We ran HSE06 on r2SCAN geometries on an interstitial Co atom in a-SiOₓ (x = 1.5) (defect charge 0, ensemble average over cells) (remark: not checked against measurements; the glass is a bond-switching model) and found that its migration energy barrier to a distance of 10 Å, referenced to the lowest site is 1.54 eV.

When an Ni atom dissolved interstitially in amorphous Ta2O5 (defect charge 0, ensemble average over cells) is calculated with r2SCAN+rVV10 on r2SCAN geometries (remark: not checked against measurements; a learned potential made the glass), the migration energy barrier to a distance of 10 Å, referenced to the lowest site is 1.13 eV.

When an Cr atom dissolved interstitially in amorphous Si3N4 (defect charge 0, ensemble average over cells) is calculated with r2SCAN+rVV10 on r2SCAN geometries (remark: not checked against measurements; a learned potential made the glass; the guest binds to a flaw of the glass in some cells; the glass settles at the lowest site, which raises the barrier; a lower path may be missing), the migration energy barrier to a distance of 10 Å, referenced to the lowest site is 3.90 eV.

We ran PBEsol on r2SCAN geometries on an extra Au atom in organosilicate glass (SiCOH) with CH2 as a quarter of its bridges (charge 0, mean over cells) (remark: not checked against measurements; the glass is a bond-switching model) and found that its migration energy barrier to a distance of 10 Å, referenced to the lowest site is 0.50 eV.

When an extra Ti atom in silicon-rich hydrogenated amorphous silicon nitride (SiN:H) with 13% H (charge 0, mean over cells) is calculated with PBEsol on r2SCAN geometries (remark: not checked against measurements; the glass is a bond-switching model; a lower path may be missing; an electronic state is unsure), the migration energy barrier to a distance of 10 Å, referenced to the lowest site is 3.37 eV.

We ran HSE06 on r2SCAN geometries on an Ni atom dissolved interstitially in amorphous La2Si2O7 (defect charge 0, ensemble average over cells) (remark: not checked against measurements; a learned potential made the glass) and found that its migration energy barrier to a distance of 10 Å, referenced to the lowest site is 1.87 eV.

We ran r2SCAN+rVV10 on r2SCAN geometries on an Sr atom dissolved interstitially in amorphous AlN (defect charge +2, ensemble average over cells) (remark: not checked against measurements; a learned potential made the glass; a lower path may be missing) and found that its migration energy barrier to a distance of 10 Å, referenced to the lowest site is 4.45 eV.

When Co interstitial in hydrogenated amorphous silicon carbonitride (a-SiCN:H, 21 at.% H) (defect charge 0, ensemble average over cells) is calculated with r2SCAN+rVV10 on r2SCAN geometries (remark: not checked against measurements; the glass is a bond-switching model; the guest binds to a flaw of the glass in some cells; charge or spin leaves the guest in some cells; an electronic state is unsure), the migration energy barrier to a distance of 10 Å, referenced to the lowest site is 2.52 eV.

We ran DFT-r2SCAN on an Ba atom dissolved interstitially in amorphous Si2N2O (defect charge 0, ensemble average over cells) (remark: not checked against measurements; a learned potential made the glass; the guest binds to a flaw of the glass in some cells; a lower path may be missing) and found that its migration energy barrier to a distance of 10 Å, referenced to the lowest site is 5.82 eV.

When an interstitial Rh atom in a-SiOₓ (x = 1.75) (defect charge 0, ensemble average over cells) is calculated with r2SCAN+rVV10 on r2SCAN geometries (remark: not checked against measurements; the glass is a bond-switching model), the migration energy barrier to a distance of 10 Å, referenced to the lowest site is 2.07 eV.

When an extra Mo atom in amorphous SrTiO3 (charge +4, mean over cells) is calculated with PBEsol on r2SCAN geometries (remark: not checked against measurements; a learned potential made the glass; a saddle is unconfirmed; a lower path may be missing), the migration energy barrier to a distance of 10 Å, referenced to the lowest site is 4.83 eV.

We ran DFT-r2SCAN on an Al atom dissolved interstitially in amorphous As2Se3 (defect charge +1, ensemble average over cells) (remark: this method missed its lab check; a learned potential made the glass; the guest binds to a flaw of the glass in some cells) and found that its migration energy barrier to a distance of 10 Å, referenced to the lowest site is 1.83 eV.

When an Ir atom dissolved interstitially in amorphous La2Si2O7 (defect charge +1, ensemble average over cells) is calculated with HSE06 on r2SCAN geometries (remark: not checked against measurements; a learned potential made the glass; a lower path may be missing), the migration energy barrier to a distance of 10 Å, referenced to the lowest site is 2.85 eV.

We ran HSE06 on r2SCAN geometries on an extra Mo atom in densified amorphous SiO2 (charge +1, mean over cells) (remark: not checked against measurements; the glass is a bond-switching model; an electronic state is unsure) and found that its migration energy barrier to a distance of 10 Å, referenced to the lowest site is 1.23 eV.

We ran DFT-r2SCAN on one extra Ag atom in amorphous SiC:H containing 42% H (defect charge 0, ensemble average over cells) (remark: not checked against measurements; the glass is a bond-switching model; charge or spin leaves the guest in some cells) and found that its migration energy barrier to a distance of 10 Å, referenced to the lowest site is 1.20 eV.

We ran DD-PBE0 on r2SCAN geometries on an K atom dissolved interstitially in amorphous HfAl2O5 (defect charge +1, ensemble average over cells) (remark: not checked against measurements; a learned potential made the glass; the glass settles at the lowest site, which raises the barrier; a lower path may be missing) and found that its migration energy barrier to a distance of 10 Å, referenced to the lowest site is 3.56 eV.